DFT results

Within r2SCAN+rVV10, BaHg₂P₂ (P3̄m1) (on the lattice of RaHg2P2) is found to have a density of states N(E) averaged over approximately E_F ± 0.2 eV of 0.052 states/eV per atom. Within r2SCAN+D3(BJ), C18H10Te4 (P-1) (at 4.5 GPa) (remark: doubtful: two programs disagree under rVV10) is found to have a b of 6.974 Å. Within HSE06@PBE, an isolated sheet of HfSn₂S₆ is found to have an electron affinity (EA) of 5.30 eV. Mg₅ZnSTe₅ (P3m1) was studied in r2SCAN+SOC, where its electron band mass equals 0.20 m_0.